Calculated properties

With r2SCAN+rVV10, we obtain for Sr,W-codoped polar orthorhombic Hf0.5Zr0.5O2 (Pca2₁) with 3.12% Sr and 3.12% W on the cation sites (0 GPa, Hf15Zr15SrWO64 quasirandom supercell, single configuration, single domain, 1-axis on the long axis, 3-axis on the polarization vector as defined from cubic fluorite) (remark: not checked against measurements) an elastic constant C44 of 89 GPa, an elastic constant C55 of 86 GPa and an elastic constant C66 of 125 GPa.
Calculations on polar orthorhombic (Pca21) HfO2 with C on 3.12% of the anion sites and compensating vacancies on 3.12% of the O sites (stress-free, Hf32C2O60 cell, single domain, axis 1 the long one and 3 along the polarization as counted from fluorite) with r2SCAN+rVV10 (remark: not checked against measurements) yield an elastic constant C44 of 90 GPa, an elastic constant C55 of 91 GPa and an elastic constant C66 of 128 GPa.